intermetallic HoPt2 (Fd-3m) / r2SCAN meta-GGA (remark: 4f moments left out) / magnetic moment per atom 0.00 μ_B/atom [experimental value: saturation moment per atom 2.96 μB]
9R-barium germanate / r2SCAN meta-GGA / density 6.56 g/cc / energy relative to competing phases 92 meV/atom / cohesion energy 5.30 eV atom⁻¹ [experimental value: BaGeO3 (hexagonal): density 4.73 g/cm³]
beta-trilithium arsenate / an optimally tuned hybrid (PBE-based) / tuned fraction of short-range exact exchange 33.7 % / Wannier spread Ω of the orbital used for tuning 1.88 Å²
yttrium bismuth selenide YBiSe3 (R3m) / AMSET without the carriers' screening of phonons (r2SCAN's bands fitted to HSE06's, with spin-orbit coupling) / relative contribution of polar optical phonons to hole scattering in the pure crystal at 900 K 95 % / p-type power factor anisotropy at 900 K (AMSET, best-axis peak over worst-axis value at the same doping) 2.2 / maximum p-type power factor along the best axis at 900 K from AMSET 7.5 μW/(cm K²) / AMSET electrical conductivity at 900 K for a hole concentration of 10¹⁹ cm⁻³ 11 S/cm / hole drift mobility μ computed using AMSET at a carrier density of 10¹⁹ cm⁻³ and 900 K 7 cm² V⁻¹ s⁻¹